Calculated properties

According to rev-vdW-DF2, CH2OH adsorbed on Mo(321) precovered with 1.8 acac per nm² (1.67 nm² cell, acac: acetylacetonate) (remark: the layer has a lower arrangement that the search missed) has a closest C(ads)–Mo(surf) contact of 2.34 angstrom, a closest O(ads)–Mo(surf) contact of 2.21 angstrom, a maximum C-H bond length within the adsorbate of 1.11 angstrom, a r(C–O) within the adsorbate of 1.47 angstrom and a r(O–H) within the adsorbate of 1.00 angstrom.